Computed values

| formula | space group | case | theory | remark | result |
|---|---|---|---|---|---|
| SrAu3Ag2 | P6/mmm, No. 191 | - | r2SCAN meta-GGA | - | density of electronic states g(E) within roughly 0.4 eV on either side of the Fermi level 0.369 states/eV per atom |
| CaAl3Ge | P1 | - | PBEsol+D3 | - | density of electronic states g(E) within roughly 0.4 eV on either side of the Fermi level 0.418 states/eV per atom |
| Zr2TiMo3N6 | P312 | neutral Ti-on-Mo antisite (site 1 of 3), 36-atom cell | DFT-LDA | - | density of electronic states g(E) within roughly 0.4 eV on either side of the Fermi level 0.354 states/eV per atom |
| MnPd12Sb3 | P4/mmm, No. 123 | neutral vacant Sb site (site 2 of 2), 32 atoms per supercell | GGA-PBEsol | - | density of electronic states g(E) within roughly 0.4 eV on either side of the Fermi level 0.642 states/eV per atom; spin polarization near E_F 4.75 %; total spin magnetic moment of the cell 9.63 μB; largest atomic spin magnetic moment 4.049 μB |
| La5InTe4 | I4/m, No. 87 | - | vdW-DF3-opt1 | - | density of electronic states g(E) within roughly 0.4 eV on either side of the Fermi level 0.538 states/eV per atom |
| Ti2Se3 | P2_1/m, No. 11 | neutral vacant Se site (3-fold site), 30 atoms per supercell | AM05 | - | density of electronic states g(E) within roughly 0.4 eV on either side of the Fermi level 0.860 states/eV per atom |
| LiBa3Nb2O9 | P-3m1 | - | r2SCAN meta-GGA | - | density of electronic states g(E) within roughly 0.4 eV on either side of the Fermi level 0.654 states/eV per atom |
| Zr8ZnN4 | P-1, No. 2 | neutral vacant Zr site (site 2 of 2), 26 atoms per supercell | HSE12s | - | density of electronic states g(E) within roughly 0.4 eV on either side of the Fermi level 0.471 states/eV per atom |
| Mg3Y3AgZn2 | P31m, No. 157 | neutral Zn-on-Y antisite, 27 atoms per supercell | HSE12 | - | density of electronic states g(E) within roughly 0.4 eV on either side of the Fermi level 0.526 states/eV per atom |
| Mg14GaSn | P-6m2, No. 187 | - | HSE06 hybrid DFT | - | density of electronic states g(E) within roughly 0.4 eV on either side of the Fermi level 0.366 states/eV per atom |
| Sc4ZrAg3 | P4/mmm, No. 123 | - | r2SCAN meta-GGA | - | density of electronic states g(E) within roughly 0.4 eV on either side of the Fermi level 1.000 states/eV per atom |
| Hf6CuZn5 | C2/m, No. 12 | Au substitutional on Zn (site 1 of 3), 1 out of 10 | HSE06 hybrid DFT | - | density of electronic states g(E) within roughly 0.4 eV on either side of the Fermi level 0.462 states/eV per atom |
| Pt5NiAs | Pmmm, No. 47 | - | optPBE-vdW | - | density of electronic states g(E) within roughly 0.4 eV on either side of the Fermi level 1.107 states/eV per atom; largest atomic spin magnetic moment 0.647 μB |
| SrCuAlN | P4/nmm, No. 129 | - | BLYP | - | density of electronic states g(E) within roughly 0.4 eV on either side of the Fermi level 0.264 states/eV per atom |
| Sr3CaAl8 | Cm | neutral Sr vacancy (next to 12 Al, 3 Ca and 1 Sr), 36-atom cell | HSE06 hybrid DFT | - | density of electronic states g(E) within roughly 0.4 eV on either side of the Fermi level 0.427 states/eV per atom |
| Ti3Ir2Ge3 | P-62m, No. 189 | neutral vacant Ge site, 24 atoms per supercell | r²SCAN+SOC | doubtful: the average over energy may be far from the value at the Fermi level itself, and can even change the other way | density of electronic states g(E) within roughly 0.4 eV on either side of the Fermi level 0.634 states/eV per atom |
| RhPt2 | I41/amd | - | DFT-LDA | - | density of electronic states g(E) within roughly 0.4 eV on either side of the Fermi level 1.622 states/eV per atom |
| BaPtBiO6 | P312, No. 149 | neutral Cu in an interstitial position, 27 atoms per supercell | HSE06 hybrid DFT | - | density of electronic states g(E) within roughly 0.4 eV on either side of the Fermi level 0.007 states/eV per atom |
| CrMn2Ni | Fm-3m | - | GGA-PBEsol | doubtful | density of electronic states g(E) within roughly 0.4 eV on either side of the Fermi level 1.101 states/eV per atom; spin polarization near E_F -38.63 %; largest atomic spin magnetic moment 2.394 μB |
| Hf5TaC4N2 | P-3m1, No. 164 | neutral vacant Hf site (site 3 of 3), 36 atoms per supercell | r2SCAN meta-GGA | - | density of electronic states g(E) within roughly 0.4 eV on either side of the Fermi level 0.185 states/eV per atom |
| NbPd2 | Immm, No. 71 | - | GGA-PBEsol | - | density of electronic states g(E) within roughly 0.4 eV on either side of the Fermi level 0.624 states/eV per atom |
| Zr2TiSe3Te3 | Cm, No. 8 | Bi substitutional on Se (next to 3 Zr), 1 out of 9 | HSE06+D3(BJ) | - | density of electronic states g(E) within roughly 0.4 eV on either side of the Fermi level 0.221 states/eV per atom |
| HfZrCN | P4mm | neutral Zr-on-Hf antisite (next to 1 C and 5 N), 48-atom cell | GGA-PBEsol | - | density of electronic states g(E) within roughly 0.4 eV on either side of the Fermi level 0.237 states/eV per atom |
| SrPt3Ga2 | P6/mmm, No. 191 | neutral vacant Sr site, 36 atoms per supercell | r²SCAN+SOC | - | density of electronic states g(E) within roughly 0.4 eV on either side of the Fermi level 0.306 states/eV per atom |
| La5P4Sb | C2/m, No. 12 | neutral vacant La site (next to 5 P and 1 Sb), 30 atoms per supercell | MS-PBEl | - | density of electronic states g(E) within roughly 0.4 eV on either side of the Fermi level 0.468 states/eV per atom |
| Hf2NbS3Te3 | P3m1 | neutral Te vacancy (site 3 of 3), 36-atom cell | DFT-LDA | - | density of electronic states g(E) within roughly 0.4 eV on either side of the Fermi level 0.512 states/eV per atom |
| HfTiNi2Ge4 | P4mm, No. 99 | - | optB88-vdW | - | density of electronic states g(E) within roughly 0.4 eV on either side of the Fermi level 0.670 states/eV per atom |
| Ti2Sn | P6_3/mmc, No. 194 | Lu substitutional on Ti (11-fold site), 25% Lu doping | HSE12s | - | density of electronic states g(E) within roughly 0.4 eV on either side of the Fermi level 0.713 states/eV per atom |
| Ti5Te4 | I4/m, No. 87 | - | r2SCAN meta-GGA | - | density of electronic states g(E) within roughly 0.4 eV on either side of the Fermi level 0.851 states/eV per atom |
| Co5Ni3Ag2 | P3m1, No. 156 | - | rMS-RPBEl | - | density of electronic states g(E) within roughly 0.4 eV on either side of the Fermi level 0.788 states/eV per atom; spin polarization near E_F -61.35 %; largest atomic spin magnetic moment 1.902 μB |
| Sc3Si5 | P31m | - | TM | doubtful: the average over energy may be far from the value at the Fermi level itself, and can even change the other way | density of electronic states g(E) within roughly 0.4 eV on either side of the Fermi level 0.357 states/eV per atom |
| Y8GaP3Se4 | R-3m, No. 166 | Te substitutional on Se (site 2 of 2), 1 out of 8 | HSE06 hybrid DFT | - | density of electronic states g(E) within roughly 0.4 eV on either side of the Fermi level 0.238 states/eV per atom |